| compound | space group | theory | result |
|---|---|---|---|
| CaMg3CdTe5 (calcium magnesium cadmium telluride) | P21 | r²SCAN+rVV10 | mass per unit volume 4.04 g/cm^3; ΔE vs. competing phases 74 meV atom⁻¹; cohesive energy 3.18 eV per atom |
| ZrTaIr2GeSb | P-4m2 | r²SCAN | shear elastic modulus 79.8 GPa; Young's modulus 209 GPa |